DFT results

crystal & system & method & remark & core-level Sb 3d5/2 binding energy (from the vacuum level of the adsorbate-free surface, calibrated to one measured line) [eV] \\
\hline
SiO$_{2}$(101) (α-cristobalite, single SiOH: 4.9 nm⁻²) & Sb atom (in Cl2Sb; bonded to 2 Cl, and to O of the surface) of the adsorbed product of the step O-H* + SbCl3 → O-SbCl2* + HCl, coverage 0.61 per nm² & PBEsol ΔSCF on r2SCAN+rVV10 geometries & its lab check passed, but had no case like this; its calibration, in a metal, may not carry over; the product may have lower forms; less sure, as electrons probably drifted into a level that the hole pulls down & 536.52 \\